Computed values

We ran GGA-PBEsol on the band of the rock of SiH3 bonded to Si (2 modes per cell) at the reacting site after the step Si2H6(g) → Si2H5* + H* (at the two atoms of one dimer (bare Si and bare Si)) on clean 2×1-reconstructed Si<sub>0.5</sub>Ge<sub>0.5</sub>(001) surface (cell area 2.5 nm²) (remark: the product may have lower forms) and found that its intensity-weighted harmonic frequency ΣI_iω_i/ΣI_i is 482 cm^-1.

We ran r²SCAN on r²SCAN+rVV10 geometries on an O atom (bonded to Ru, and to Ga and In of the surface) of intact adsorbed RuO4 on bare In0.5Ga0.5As(110) (coverage 0.69 per nm²) (remark: the alloy is an ordered stand-in; a bond of the surface opens) and found that its Q<sub>Bader</sub> of O (ground state) is -1.03 e.

When the reaction CH3OH* → CH2OH* + H* on Ru(0001) precovered with 2.9 CH2CHCH2 per nm² (1.02 nm² cell) is calculated with harmonic transition-state theory on optB88-vdW//rev-vdW-DF2 (remark: the same calculation in rev-vdW-DF2 missed its lab check on clean surfaces' barriers; any barrier to entering the layer is left out), the log10 of the reactive sticking probability at 300 °C, assuming no blocking by the layer is -6.0.

When Al on C's site next to Ge on C's site in C (Fd-3m) (in its lowest form at each charge) is calculated with HSE (remark: the pair may not be bound), the E(0/1-) - E<sub>VBM</sub> is 3.13 eV, the ∂(ε(0/-1) − E<sub>VBM</sub>)/∂P is 10 meV/GPa and the pressure coefficient of E<sub>C</sub> − ε(0/-1) is -4 meV/GPa.

When a Zn atom (bonded to 4 O at 1.87 to 2.38 Å) in a-GaZnO (Ga:Zn = 1:5) (melt-quench model no. 7, without defects) is calculated with r²SCAN with semicore states (remark: such values missed their lab check; a learned potential made the glass), the ⁶⁷Zn C_Q is 43.1 MHz.

When a Ga atom (bonded to 4 O; to 5 O without the defect; 3.01 Å from the defect) at interstitial H (charge +1; as a hydroxyl; nearest metals In at 2.5 Å, Ga at 2.7 Å, In at 2.7 Å, In at 2.8 Å and Ga at 2.9 Å) in a-InGaO (In:Ga = 1:1) is calculated with r²SCAN (remark: not checked against measurements; a learned potential made the glass; without the cell's charged background, about 0.2 eV higher per unit of positive charge; with the core hole its sign may differ), the initial-state contribution to the Ga 1s binding energy shift from the average over Ga atoms in the defect-free film is -0.16 eV and the initial-state gallium 1s core-electron binding energy minus that of the same atom without the defect is 0.14 eV.

When tantalum at the hafnium position next to an interstitial hydrogen atom in polar orthorhombic hafnium oxide (Pca2<sub>1</sub>) (charge -3, spin 1/2, about C1 symmetry, nucleus: Hf with 7 O at 2.06 to 2.19 Å, 3.48 Å from the atom with the most spin) is calculated with r²SCAN on HSE06 geometries (remark: the electron may be partly the host's own), the atomic spin population (Voronoi partitioning) is 0.008 electrons.

We ran RPBE//rev-vdW-DF2 on the reaction Al(CH3)2Cl* → Al(CH3)2* + Cl* on Al-terminated Al3Ti(110) precovered with 15.0 F per nm² (1.4 nm² cell) (remark: the surface itself rearranges; the layer rearranges into a higher form than its reference, and a lower one may exist; the layer has a lower arrangement that the search missed; may include a further rebuilding of the surface; only an estimate, as no saddle converged) and found that its barrier height from the adsorbed reactant to the transition state is 0.09 eV.

We ran HSE06//r²SCAN+rVV10 on the reaction OH(surface) + 1/2 Br2(g) → Br(surface) + 1/2 O2(g) + 1/2 H2(g) on AlN(10-10), with one OH on each top Al and one H on each top N, after replacing 1.1 OH per nm² by Br (0.93 nm² cell) (remark: not checked against measurements; the starting surface has a lower form) and found that its mean differential reaction energy over the range from zero to this coverage is 1.92 eV.

We ran rev-vdW-DF2 on Ti(N(CH3)2)2Cl2 adsorbed on Al-terminated γ-TiAl(110) precovered with 3.7 CH3CH(CH2)CH3 per nm² (surface cell area 1.37 nm²) (remark: this method missed its lab check on clean surfaces; the surface itself rearranges; may include a further rebuilding of the surface) and found that its adsorption energy ΔE<sub>ads</sub> (exothermic negative) is -0.54 eV.

We ran GGA-PBEsol on migration of interstitial F along the Σ3 (112) symmetric tilt grain boundary about [1-10] in CsCl-structured IrAl (remark: not checked against measurements) and found that its ΔE<sub>seg</sub> (reference: same defect in bulk IrAl, negative = segregation favored) is -2.04 eV.

When the band of the Si-N stretch of N bonded to two C, Hf and Si (one mode per cell) at the reacting site after the step HfCp(NMe2)3 → Hf(C5H5)(NMe2)2* + NMe2* on clean p(2×2)-reconstructed Si(100) surface with asymmetric dimers (cell area 1.2 nm²) is calculated with GGA-PBEsol (remark: not checked against measurements; the product may have lower forms; rough, from few k-points), the infrared band strength per cell, summed over the two in-plane axes is 31 km/mol.

We ran HSE on V_O + H near the interface of m-HfO<sub>2</sub>(001) on amorphous SiO<sub>2</sub> (depth in a-SiO<sub>2</sub> = 2.0 Å, relative to interface 1) (remark: one site in one model; includes a wider rearrangement of the stack; not checked against measurements) and found that its binding energy (positive if bound) relative to interstitial H 3.2 Å into the amorphous SiO2 (Fermi level at mid-gap of monoclinic HfO2) is -0.40 eV.

We ran r²SCAN+rVV10 on wurtzite AlN with 4.17% Ga and 4.17% Gd on the cation sublattice (unstressed, one Al<sub>44</sub>Ga<sub>2</sub>Gd<sub>2</sub>N<sub>48</sub> SQS, uniform polarity inversion across the flat-layer hexagonal state) (remark: this method missed its lab check; real films switch at far lower fields) and found that its intrinsic coercive field from the maximum slope of the switching path, forward is 32.2 MV/cm and its homogeneous-switching coercive field from the path's steepest slope, backward is 32.3 MV/cm.

We ran harmonic transition-state theory on RPBE//rev-vdW-DF2 on the reaction Ni(tmeda)Cl2* → Ni(tmeda)Cl* + Cl* on Ni/Si-terminated NiSi(010) (axes b < a < c) (tmeda: tetramethylethylenediamine) (remark: may be bound too weakly, as this method favours another spin; the barrier may be too low, as DFT didn't follow the whole path; it probably has a faster way to split; may include a sideways shift of the top layer, which this method favours) and found that its log10 k<sub>fwd</sub> (s⁻¹) at 200 °C is 9.7, its log10 k<sub>fwd</sub> (s⁻¹) at 300 °C is 10.3, its log10 k<sub>fwd</sub> (s⁻¹) at 400 °C is 10.6, its base-10 logarithm of the per-site reverse rate constant in s⁻¹ at 300 °C and unit coverages is 3.9 and its reactive sticking coefficient at 300 °C (log10) is 0.0.

When gaseous P(OMe)3 (name: trimethoxyphosphine) is calculated with G0W0@ωB97X-D3(BJ)//ωB97X-D3(BJ), the binding energy of occupied level 1 counted down from the HOMO, degenerate levels counted once is 9.4 eV, the binding energy of occupied level 2 counted down from the HOMO, degenerate levels counted once is 11.0 eV, the binding energy of occupied level 3 counted down from the HOMO, degenerate levels counted once is 11.3 eV, the binding energy of occupied level 4 counted down from the HOMO, degenerate levels counted once is 11.7 eV, the binding energy of occupied level 5 counted down from the HOMO, degenerate levels counted once is 12.2 eV and the binding energy of occupied level 6 counted down from the HOMO, degenerate levels counted once is 12.7 eV.

We ran r²SCAN+rVV10 on the reaction Ge-H* + GaMe3 → Ge-Me* + GaHMe2 (ligand's swap with surface hydrogen) on H-terminated Ge(100)-(2×1) with one H per dimer atom (1.28 nm² surface cell) (remark: not checked against measurements) and found that its adsorption energy before reaction, E(adsorbed) − E(separated) is -0.53 eV, its energy of reaction between isolated reactants and isolated products is 0.02 eV, its reaction energy to the adsorbed product state, referenced to the separated reactants, before desorption is -0.49 eV and its energy cost of desorbing the gaseous product from the surface is 0.51 eV.

When the aqueous cleavage of the Si-O bond of SiH(CH3)2-OSiH3 (a cluster model of a silylated oxide or low-k film) by H3PO4 (3 further explicit waters, etchant at 1 mol/L, direct path with no adduct) is calculated with PBE0-D3(BJ)/SMD//B3LYP-D4 (remark: this method missed its lab check; the change with temperature is unreliable), the decadic logarithm of the Eyring–Polanyi rate per bond in s⁻¹ at 80 °C with etchant at 1 mol dm⁻³ is -1.8 and the decadic logarithm of the Eyring–Polanyi rate per bond in s⁻¹ at 160 °C with etchant at 1 mol dm⁻³ is -0.8.

When an interstitial hydrogen atom in zircon-type ZrSiO<sub>4</sub> (charge 0, spin 1/2, about C1 symmetry, nucleus: O with 1 H at 0.99 Å, 1 Si at 1.69 Å and 2 Zr at 2.32 to 2.46 Å, 2.32 Å from the atom with the most spin) is calculated with r²SCAN on HSE06 geometries (remark: this charge is never the stable one), the e²qQ/h for ¹⁷O is -5.91 MHz and the atomic spin population (Voronoi partitioning) is 0.025 electrons.

We ran rev-vdW-DF2 on CH<sub>2</sub>C(O)CHC(CH<sub>2</sub>)O on Ir(100) and found that its shortest C-Ir distance (adsorbate C, surface Ir) is 2.14 Å, its shortest O-Ir distance (adsorbate O, surface Ir) is 2.19 Å, its max. C-C bond length (adsorbate) is 1.46 Å and its intra-adsorbate C–O bond length is 1.34 Å.

When one impact of a neutral 25 eV Ar atom on bare amorphous Al2O3 (incident along the normal, on a line that passes 0.83 Å from O 1.5 Å below the top and 1.21 Å from Al 1.9 Å below the top, slab at 0 K, depths below the host's highest atom, negative above it) is calculated with r²SCAN molecular dynamics (remark: one trajectory, not a mean; a learned potential made the glass), the potential energy gain after 1.2 fs is -0.02 eV, the potential energy gain after 7.1 fs is 0.20 eV, the potential energy gain after 13.1 fs is 2.04 eV, the potential energy gain after 19.7 fs is 7.81 eV, the potential energy gain after 21.2 fs is 8.65 eV and the potential energy gain after 30.4 fs is 11.05 eV.

When the reaction SiH4(g) → SiH3* + H* (dissociative adsorption; SiH3 goes to the In atom and H to the N atom) at two top atoms that face each other across a trough (bare In and bare N) on clean InN (10-10) (1.61 nm² surface cell) is calculated with r²SCAN+rVV10 (remark: this method missed its lab check on barriers; a lower path may exist; other bonds change too; the product isn't quite the equation's), the barrier for the reverse reaction is 1.01 eV.

We ran rev-vdW-DF2 on solid Cr(C12H13)2 (C12H13 has SMILES Cc1cc2c(C)ccc(C)[c-]2c1) (crystalline molecular solid, P21/c symmetry, primitive-cell Z = 6) and found that its mass density is 1.308 g/cm^3 and its length of the crystallographic unique axis is 9.661 Å.

When Mo<sub>36</sub>Si<sub>24</sub>O<sub>40</sub> in the amorphous state (static configuration from a melt quench) is calculated with r²SCAN + Kubo-Greenwood on PBEsol geometries (remark: this method missed its lab check on glasses; the true value may be far higher, owing to localization; glasses richer in Si come out far too low; its elements have begun to separate, so it may depend on the cell's size; a learned potential made the glass), the residual dc resistivity is 578 uOhm cm.

When a C atom (in a molecule with no bond to the surface; bonded to 2 H, O and C) of intact adsorbed BuOH on α-cristobalite SiO2(101) with 2.4 OSiMe3 and 2.4 OH per nm² (coverage 0.61 per nm²) is calculated with r²SCAN on r²SCAN+rVV10 geometries (remark: one of several forms of this termination), the Q<sub>Bader</sub> of C (ground state) is 0.46 e, the Bader atomic charge q(C) in the core-hole final state, hole charge counted is -0.58 e and the Bader electrons gained by the adsorbate upon core-hole creation (overestimates the charge transfer) is 0.09.

When magnesium at the silicon position next to titanium at the silicon position in β-silicon nitride (net spin moment: 0 μB for charge 0, 1 μB for charge -1, metastable defect configuration for charge -1) is calculated with HISS (remark: one vibration describes it poorly; such values missed their lab check), the 1D effective phonon energy ħΩ, charge 0, 0/-1 CCD is 99 meV, the S<sub>HR</sub> in charge state -1, from the geometry of charge state 0 is 84 and the 1D effective phonon energy ħΩ, charge -1, 0/-1 CCD is 38 meV.

We ran transition-state theory on RPBE with PBEsol's prefactor on an Ag adatom on Rh(111) (remark: the same calculation in r2SCAN+rVV10 missed its lab check on barriers; only a scale, as the barrier is under 3 kT) and found that its Γ<sub>hop</sub> per path in the easiest direction at 25 °C is 9.1e+10 s⁻¹, its Γ<sub>hop</sub> per path in the easiest direction at 100 °C is 1.6e+11 s⁻¹, its Γ<sub>hop</sub> per path in the easiest direction at 250 °C is 2.9e+11 s⁻¹ and its Γ<sub>hop</sub> per path in the easiest direction at 400 °C is 4e+11 s⁻¹.

When the loss of one H atom from adsorbed CH<sub>3</sub>NCH to the Al/Ru-terminated RuAl(110) surface, leaving CH<sub>3</sub>NC* and H* is calculated with r²SCAN+rVV10//rev-vdW-DF2 (remark: the same calculation in rev-vdW-DF2 missed its lab check; the slab's lower magnetic state isn't used), the barrier height from the adsorbed reactant to the transition state is 0.68 eV.

When the reaction Ga* + Cl* + Hacnac(g) → Ga(acnac)* + HCl(g) (acnac = 4-iminopent-2-en-2-olate) at a top Ga atom (originally bonded to 3 N and 2 Cl) on 3/4-ML Cl-covered GaN(0001) (ML = one Cl per top Ga) (1.05 nm² surface cell) is calculated with ωB97M-V//r²SCAN+rVV10 (remark: not checked against measurements; the polar slab has an unscreened field), the ΔE of ligand uptake is -0.28 eV.

When a C atom (in C2F3O2; bonded to 2 O and C) of reacted CF3COOH (split into C2F3O2 (on Zr) and H (on O)) on clean m-ZrO<sub>2</sub>(-111) (surface concentration Γ = 0.75 nm⁻²) is calculated with PBEsol ΔSCF on r²SCAN+rVV10 geometries (remark: its lab check passed, but had no case like this; other products may be lower; less sure, as electrons probably drifted into a level that the hole pulls down), the binding energy E<sub>b</sub> of the carbon 1s level with respect to the vacuum level of the surface without adsorbates (calibrated to one measured line) is 293.85 eV.

When a Pd adatom on Mo(211) is calculated with GGA-PBEsol (remark: the same calculation in r2SCAN+rVV10 missed its lab check on barriers), the E<sub>d</sub> (hopping, easiest direction) is 0.293 eV, the second-lowest directional hopping barrier for surface diffusion is 1.324 eV and the activation energy for adatom exchange with a surface atom is 1.657 eV.

We ran PBE0-D3(BJ)/SMD//B3LYP-D4 on the cleavage of the Si–N bond in the oxynitride cluster model Si(OSiH<sub>3</sub>)<sub>3</sub>–NHSiH<sub>3</sub> of silicon oxynitride by F⁻ and NH<sub>4</sub>⁺ in water (with 3 extra water molecules treated explicitly, 1 mol L⁻¹ preassembled etchant, via an associative pathway) (remark: this method missed its lab check) and found that its relative Gibbs energy of the pre-reactive complex (25 °C, separated reactants as zero) is 29.2 kJ mol⁻¹, its activation free energy from the separated reactants to the first transition state (Si–F bond formation) at 25 °C is 46.4 kJ mol⁻¹, its Gibbs free energy of the first intermediate (adduct) relative to the separated reactants at 25 °C is 25.8 kJ mol⁻¹, its relative Gibbs energy of TS2 (hydrogen transfer, 25 °C, separated reactants as zero) is 53.6 kJ mol⁻¹, its Gibbs free energy of the second intermediate (adduct) relative to the separated reactants at 25 °C is 29.4 kJ mol⁻¹ and its Gibbs energy ΔG of the Si–N bond-breaking transition state TS3 at 25 °C referenced to infinitely separated reactants is 54.2 kJ mol⁻¹.